Simulation summary

* amorphous InGaZnO4 (cooled at 3 K/ps), O atom (bonded to 2 In and 2 Zn; 2.51 Å from the defect) at an O vacancy (charge 0; the missing O was bonded to 2 In and 1 Zn; nearest metals In at 1.8 Å, In at 1.9 Å, Zn at 2.0 Å, Ga at 3.0 Å and Zn at 3.4 Å): r2SCAN (remark: such values missed their lab check; a learned potential made the glass) nuclear quadrupole coupling constant C_Q of ¹⁷O -4.56 MHz, EFG asymmetry parameter η 0.81